Computed values

Within RPBE + Boltzmann transport, Mg2Ni3P (space group R-3m) (remark: the same calculation in r2SCAN missed its lab check) is found to have a ρ_ph along the a axis at 373 K of 38.3 uOhm cm, a ρ_ph along the c axis at 373 K of 14.2 uOhm cm and a directionally averaged electron-phonon resistivity at 373 K of 24.5 uOhm cm.
orthorhombic B4Ti3 (space group Immm) was studied in RPBE + Boltzmann transport (remark: the same calculation in r2SCAN missed its lab check), where its ρ_ph along the a axis at 373 K equals 12.4 uOhm cm, its phonon-limited electrical resistivity along b at 373 K equals 25.3 uOhm cm, its ρ_ph along the c axis at 373 K equals 27.9 uOhm cm and its directionally averaged electron-phonon resistivity at 373 K equals 19.3 uOhm cm.
Within r²SCAN + Boltzmann transport, epsilon1-Cu3Ge (space group Pmmn) (with the a axis shorter than b) (remark: this method missed its lab check) is found to have a ρ_ph along the a axis at 373 K of 7.89 uOhm cm, a phonon-limited electrical resistivity along b at 373 K of 9.59 uOhm cm, a ρ_ph along the c axis at 373 K of 11.8 uOhm cm and a directionally averaged electron-phonon resistivity at 373 K of 9.50 uOhm cm.
Within PBEsol + Boltzmann transport, Mo2CoB2 (space group Immm) (remark: the same calculation in r2SCAN missed its lab check) is found to have a ρ_ph along the a axis at 373 K of 25.8 uOhm cm, a phonon-limited electrical resistivity along b at 373 K of 20.1 uOhm cm, a ρ_ph along the c axis at 373 K of 33.2 uOhm cm and a directionally averaged electron-phonon resistivity at 373 K of 25.3 uOhm cm.